Simulation summary

We ran PBEsol on the (100) surface of Cs2HfCl4Br2 (C2/m) (12.7 Å film) and found that its conduction band minimum below the vacuum level is 2.39 eV.

When the (100) surface of CaWO4 (I41/amd) (7.4 Å film) is calculated with r2SCAN+rVV10, the conduction band minimum below the vacuum level is 2.91 eV.

When a sheet of ScTeI (Pmmn) (1 layer) is calculated with LDA, the conduction band minimum below the vacuum level is 4.67 eV.

When a 2D sheet of Br6CdMn2 is calculated with HISS, the conduction band minimum below the vacuum level is 3.08 eV.

We ran LDA on the (010) surface of CoPSe (Pca21) (11.1 Å film) and found that its conduction band minimum below the vacuum level is 5.00 eV.

When a (100) slab of Ca2MgSe3 (Immm, no. 71) (t_film = 4.0 Å) is calculated with vdW-DF3-opt1, the conduction band minimum below the vacuum level is 2.86 eV.

We ran HSE06+D3(BJ) on a 2D sheet of Hf2S10SnTi2 (C2/m, no. 12) (1L) and found that its conduction band minimum below the vacuum level is 5.43 eV.

We ran r2SCAN+rVV10 on a (100) slab of AlAsInP (Pmn2_1, no. 31) (t_film = 4.1 Å) and found that its conduction band minimum below the vacuum level is 3.65 eV.